Calculated properties

## C₁₆H₂₀N₁₀O₈Zn [P1̄]
r²SCAN+rVV10 results
elastic constant C24: -6.9 GPa
elastic constant C25: -1.3 GPa
elastic constant C26: -1.5 GPa
elastic constant C34: -3.2 GPa
elastic constant C35: -6.0 GPa
elastic constant C36: -2.6 GPa

## Ca4CuIn3 [P4/mmm]
r2SCAN results
bulk elastic modulus: 39 GPa

## ordered K₀.₅Na₀.₅SH [C2/m]
r²SCAN+rVV10 results
average atomic basin volume of potassium from Bader analysis: 21.2 Å³
average atomic basin volume of sodium from Bader analysis: 9.8 Å³
average atomic basin volume of hydrogen from Bader analysis: 6.7 Å³
average atomic basin volume of sulfur from Bader analysis: 34.9 Å³

## Sr₂Mg₂Ni₁₅ [R3̄m]
r2SCAN results
magnitude of C_Q(Mg): 10.9 MHz
max. NQR freq. (Mg): 3.28 MHz